Formula & Space group & Case & Method & Remark & Result & lab value \\
\hline
Sn4GeSSe9 & Cm & two-dimensional crystal, 1-layer & optPBE-vdW & doubtful & electron affinity χ 5.55 eV & - \\
Co-Cu compound CoCu2 & P2/m & (001)-oriented surface, film 18.5 angstroms in thickness & MEAM (force field) & - & surface formation energy 1.41 J m⁻² & - \\
LaZrSbO6 & P312 & - & r2SCAN & - & E_form -2.92 eV/atom & - \\
La3Te2S & P-3m1 & neutral La_i center, 24-atom simulation cell, with respect to the elemental phases & PET-OMat-S (machine-learned potential) & - & formation energy 3.82 eV & - \\
SiGe2N4 & P21/m & (010)-oriented surface, film 4.5 angstroms in thickness & PET-OMat-S (machine-learned potential) & - & surface formation energy 2.23 J m⁻² & - \\
Ti-V-Zn compound TiVZn6 & P-6m2 & neutral v_Zn center (site 2 of 2), 24-atom supercell & PBEsol & doubtful & D(E) averaged from about 0.4 eV below to about 0.4 eV above EF 0.618 states/eV per atom; spin polarisation near the Fermi level 4.14 %; net magnetic moment of the simulation cell (spin only) 0.764 μ_B; largest atomic spin magnetic moment 1.315 μ_B & - \\
titanium nitride (Ti4N3) & I4/mmm & (100)-oriented surface, film 8.4 angstroms in thickness & PBEsol & - & work function 3.05 eV & - \\
EuHBr & P4/nmm & - & PBEsol & - & largest atomic spin magnetic moment 6.721 μ_B & - \\
Sr2NbN3 & C2/c & (001) surface, 12.5 Å film & PET-MAD-S 1.6 (machine-learned potential) & - & surface formation energy 1.02 J m⁻² & - \\
Mo-Pd compound MoPd7 & I4/mmm & (100)-oriented surface, film 7.8 angstroms in thickness & r2SCAN & - & mean nearest-neighbour distance 2.636 Å; z_max − z_min of the slab's atomic positions 6.151 Å; shortest interatomic distance 2.544 Å & - \\
Pt-Ni compound PtNi3 & I4/mmm & (100)-oriented surface, film 7.2 angstroms in thickness & HSE06 & doubtful: it includes the strain energy of another functional's geometry & surface formation energy 1.52 J m⁻² & - \\
CsKSb3 & Fmmm & Rb substituting for K, 1 in 6 & r2SCAN+rVV10 & - & substitutional energy -0.06 eV & - \\
Cu2Ga2TeS3 & C2 & - & LDA & doubtful: it includes the strain energy of another functional's geometry & energy relative to the composition-weighted average of CuGaTe2 and CuGaS2 in their I-42d forms 36.80 meV atom⁻¹ & - \\
zirconium niobium aluminum carbide (ZrNbAlC) & P-6m2 & neutral V_C center, 32-atom simulation cell, with respect to the elemental phases & PET-OMAD-S (machine-learned potential) & - & formation energy 2.95 eV & - \\
La-Zr-Ga compound LaZr2Ga2 & I4/mmm & neutral Ga_Zr center, 25-atom supercell & PBEsol & - & D(E) averaged from about 0.4 eV below to about 0.4 eV above EF 1.020 states/eV per atom & - \\
bcc Sr & - & (111)-oriented surface, film 8.1 angstroms in thickness & PET-OMAD-S (machine-learned potential) & - & surface formation energy 0.39 J m⁻² & - \\
scandium titanium tantalum nitride (Sc3Ti2TaN6) & C2/m & vanadium-on-Ti substitution, 1-in-6 replacement & HSE06 & doubtful: it includes the strain energy of another functional's geometry & substitutional energy 0.79 eV & - \\
Cs2Li2CdHgSe4 & C222 & - & LDA & doubtful: it includes the strain energy of another functional's geometry & E_form -1.02 eV/atom & - \\
Ba-La-Ag compound Ba2LaAg6 & - & (10-10) surface slab, t_film ≈ 7 Å, surface ∥ parent {11-20}_hex, Hg replacing the outermost Ag & PBEsol & - & work function 3.21 eV & - \\
Ru3PtGeSi3 & P4mm & - & PBEsol & - & K0 247 GPa & - \\
Mo-Ru compound MoRu2 & P63/mmc & (0001)-oriented surface, film 6.5 angstroms in thickness & LDA & - & D(E) averaged from about 0.2 eV below to about 0.2 eV above EF 1.514 states/eV per atom & - \\
BaAuO2 & P63/mmc & (11-20) surface, 4.2 Å film & r2SCAN & doubtful: a missing or small moment may come from starting with too little spin, or none & calculated bandgap energy 0.00 eV & - \\
V4W3Cr & P4/mmm & (110) surface, 6.4 Å film & WC & doubtful: it includes the strain energy of another functional's geometry & surface formation energy 3.39 J m⁻² & - \\
Nb-Ni-Cu-Al compound NbNiCuAl & F-43m & - & HSE12 & - & calculated bandgap energy 0.00 eV & - \\
Mg-Ni compound MgNi & P63/mmc & (10-10)-oriented surface, film 4.3 angstroms in thickness & r2SCAN & - & work function 3.71 eV & - \\
Co-Pt-Pd compound Co3PtPd & R3m & (11-20)-oriented surface, film 9.2 angstroms in thickness & LDA & - & D(E) averaged from about 0.2 eV below to about 0.2 eV above EF 1.176 states/eV per atom; spin polarisation near the Fermi level -67.19 %; largest atomic spin magnetic moment 1.962 μ_B & - \\
Mg-Pd-Cu compound Mg2Pd3Cu3 & Pmmm & Zn_Cu center (next to 4 Cu, 4 Mg and 4 Pd), 1-in-12 replacement & r2SCAN+SOC & doubtful: it includes the strain energy of another functional's geometry & substitutional energy -0.33 eV & - \\
beryllium cadmium selenide (BeCdSe2) & Pna21 & (100)-oriented surface, film 13.5 angstroms in thickness & TASK & - & calculated bandgap energy 3.27 eV & - \\
In10N2AsP5Sb2 & Pm & - & PBEsol & - & atomic volume 25.2 Å³/atom & - \\
ruthenium silicide (Ru2Si) & C2/m & - & HSE06 & doubtful: it includes the strain energy of another functional's geometry & E_form -0.48 eV/atom & - \\
La-Y-Ag-Al compound LaYAgAl & F-43m & - & r2SCAN+rVV10 & - & D(E) averaged from about 0.2 eV below to about 0.2 eV above EF 0.836 states/eV per atom; mean carrier speed at the Fermi energy 2.371 10⁵ m/s & - \\
ordered GaAs0.5Sb0.5 & P1 & neutral V_Sb center (site 1 of 2), 32-atom supercell & SOGGA11 & - & calculated largest energy gap near the Fermi level 0.329 eV; calculated energy gap between occupied and unoccupied states 0.000 eV & undoped GaAs0.5Sb0.5 (alloy, F-43m): band gap = 0.81 eV \\